compound & symmetry & method & σ_abs/V for a small spherical nanoparticle in water at λ = 400–700 nm [μm²/μm³] & σ_abs/V for a small spherical nanoparticle in water at λ = 700–1350 nm [μm²/μm³] \\
\hline
PtCuGa2 & P-1 & r²SCAN & 18 & 4.1 \\
Pd2AgAu9 & P4/mmm & r²SCAN & 24 & 4.6 \\
Ag2Au4Ga & C2/m & r²SCAN & 23 & 2.4 \\
molybdenum hemicarbide & P-3m1 & r²SCAN & 11 & 4.0 \\